First-principles data

| formula | symmetry | measured | functional | remark | result |
|---|---|---|---|---|---|
| NbTe2(20-1)/AgBr(111) interface | - | - | r2SCAN+rVV10 | this method failed a lab check: work of separation | interfacial work of separation 0.372 J m⁻² |
| AlF3(01−12) (rhombohedral trifluoride structure)/Ir(111) interface | - | - | r2SCAN+rVV10 | - | interface distance d_int 2.29 Å |
| Na2PtO2(001)/RbPrSe2(0001) interface, lattice match 3 | - | - | r2SCAN+rVV10 | - | interfacial work of separation 0.554 J m⁻²; shortest distance across the interface 2.58 Å; dipole-induced potential shift at the interface 1.65 eV |
| Ni(001) on ZrO2(−111) (baddeleyite structure) | - | Ni on ZrO2: Schottky barrier for electrons = 3.2 eV (ALD film on (100) Si, internal photoemission) | r2SCAN+rVV10 with HSE06 band edges | - | n-type Schottky barrier height 1.79 eV |
| CoF2(100)/SnO2(100) interface | - | - | r2SCAN+rVV10 | - | interfacial work of separation 2.51 J m⁻²; shortest distance across the interface 1.94 Å; dipole-induced potential shift at the interface -0.157 eV |
| I-42d AgInSe2(110) on Pn-3m Cu2O(110) | - | - | r2SCAN+rVV10 | - | shortest distance across the interface 2.21 Å |
| tetragonal HfO2(100)/LiAlGe(110) interface | - | - | r2SCAN+rVV10 | - | interfacial work of separation 1.40 J m⁻²; shortest distance across the interface 1.76 Å; dipole-induced potential shift at the interface -1.99 eV |
| GaP(100) with a Pd overlayer | - | Pd on GaP: Schottky barrier for electrons = 1.33 eV (single crystal, (100) face, 3.8e+17 carriers per cm³, 300 K, 20-45 A Pd interlayer under Au, chemically deposited, photoelectric threshold) | r2SCAN with HSE06 band edges | this method failed a lab check: a barrier's change between two contacts on one III–V crystal; this method failed a lab check: a barrier's change between two nitrides or other such compounds on Si or Ge | n-type Schottky barrier height 1.33 eV; p-type Schottky barrier height 0.906 eV |
| Fm-3m BaO(100) on F-43m NbRuSb(100) | - | - | r2SCAN+rVV10 | - | interfacial work of separation 0.973 J m⁻²; shortest distance across the interface 2.08 Å; dipole-induced potential shift at the interface -1.89 eV |
| film of OsSb on a-ZrO2 | - | - | r2SCAN with HSE06 band edges | a learned potential made the glass; doubtful | p-type Schottky barrier height 3.15 eV |
| HfC(100)/cubic CuI(100) interface, lattice match 2 | - | - | r2SCAN+rVV10 | this method failed a lab check: work of separation | interfacial work of separation 0.879 J m⁻² |
| ZrCoZn | Cmcm, no. 63 | - | r²SCAN | - | calculated bandgap energy 0.0 eV |